* ScCu2O4 (I41/a), neutral O vacancy, 28-atom cell: DFT-r2SCAN density of electronic states g(E) within roughly 0.4 eV on either side of the Fermi level 0.234 states/eV per atom, DOS spin polarization near EF 64.92 %, net spin magnetic moment per cell 4 μB, largest single-site spin moment (m_max) 0.531 μB
* MoPt12In3 (P4/mmm, #123), neutral vacant Pt site (site 2 of 5), 32-atom cell, chemical potentials of the pure elements: DFT-HSE06 (remark: doubtful: it includes the strain energy of another functional's geometry) formation energy E_f 1.56 eV
* La3Au2As4, (010)-oriented film, thickness: approx. 8 Å, indexing: ordered cell, substitution: Sb for outermost As: HSE12+SOC electron work function 4.35 eV
* (11-20)-oriented GaAl3AsSb3 surface (P3m1, #156), film thickness 4.3 Å: DFT-r2SCAN surface formation energy 0.47 J/m²
* La2Fe3 (P-3m1), (10-10) surface, 7.0 Å film: PBEsol+DMFT long-time d-shell moment in the paramagnet (maximum over sites) 1.448 μB, maximum short-time (τ = 0) d-shell moment 2.198 μB, m*/m_band 2.459
* (10-10)-oriented ScV2B6 surface (P6/mmm, #191), film thickness 13.6 Å: MVS density of electronic states g(E) within roughly 0.2 eV on either side of the Fermi level 0.261 states/eV per atom
* Sr5Cu3 (Fmmm, #69), Au-on-Cu substitution (site 3 of 3), 1 out of 12: DFT-r2SCAN density of electronic states g(E) within roughly 0.4 eV on either side of the Fermi level 0.664 states/eV per atom
* Cs3Na3As2 (R-3m), neutral Na vacancy, 32-atom cell: HSE12s (remark: doubtful) theoretical maximum bandgap in the neighbourhood of the Fermi energy 0.269 eV, theoretical E_gap (HOMO-LUMO) 0.269 eV
* (100)-oriented Hf4Se surface (I-42d, #122), film thickness 16.5 Å: DFT-r2SCAN surface formation energy 1.65 J/m²
* La8Ge5As (I-4, #82), neutral As-on-Ge antisite (site 1 of 2), supercell size: 28 atoms: r2SCAN+SOC density of electronic states g(E) within roughly 0.4 eV on either side of the Fermi level 0.677 states/eV per atom
* TiIn7As5Sb3 (Cm, #8), two widely spaced dopants: DFT-r2SCAN net spin magnetic moment per cell 1.997 μB, largest single-site spin moment (m_max) 0.872 μB
* Mg3Mn2SnBr18 (P-1, #2): MACE-MPA-0 (machine-learned potential) heat of formation -0.99 eV atom⁻¹